compound & space group & theory & remark & net magnetic moment μ [μB per atom] \\
\hline
In3AlTi2Se10 (indium aluminum titanium selenide) & P1 & r2SCAN+rVV10 & - & 0.00 \\
CaIn2N2 (calcium indium nitride) & R-3m & r2SCAN+rVV10 & - & 0.00 \\
AgAuInAlTe4 & I-4 & HSE06+D3 & - & 0.00 \\
Re3CN & R3m & r2SCAN & - & 0.00 \\
rock-salt SnSe & Fm-3m & HSEsol & - & 0.00 \\
Rb3Cu5Se5 & Imm2 & r2SCAN+rVV10 & - & 0.00 \\
Ta-Ir-Al compound Ta2IrAl3 & P63/mmc & r2SCAN & - & 0.00 \\
Ni2TiO4 (nickel titanium oxide) & Fd-3m & r2SCAN+U+rVV10 & - & 0.57 \\
Cu2ZnTiTe4 & P-42m & HSE06 & - & 0.00 \\
ZnMnGa4S8 & P-4 & r2SCAN & the magnetic order is undecided & 0.00 \\
Ag4Sn & P21/m & r2SCAN+rVV10 & - & 0.00 \\
Li4VO4F & Cc & r2SCAN & - & 0.00 \\
Cu3CoAl2O6 (copper cobalt aluminum oxide) & P63/mcm & r2SCAN+U & - & 0.00 \\
Sr3CaSc3In4GaO16 & Pm & r2SCAN & - & 0.00 \\
LiMoN2 (lithium molybdenum nitride) & R3m & r2SCAN & the magnetic order is undecided & 0.07 \\
ZrW2N4 (zirconium tungsten nitride) & Pmc21 & r2SCAN & - & 0.00 \\
ZnSb2Se & R3m & HSE06 & - & 0.00 \\
PaGe (protactinium germanide) & Fm-3m & PBEsol & - & 0.00 \\
Co3AlO6 (cobalt aluminum oxide) & R3 & r2SCAN & - & 0.00 \\
PrYTe2 (praseodymium yttrium telluride) & R-3m & r2SCAN+rVV10 & 4f moments left out & 0.00 \\
Cs2CdSiO4 & Pca21 & r2SCAN+rVV10 & - & 0.00 \\
KH & P63/mmc & r2SCAN & - & 0.00 \\
Pd6PH2 & P2221 & r2SCAN & - & 0.00 \\
BeIrSbSe2 & Pca21 & r2SCAN+rVV10 & - & 0.00 \\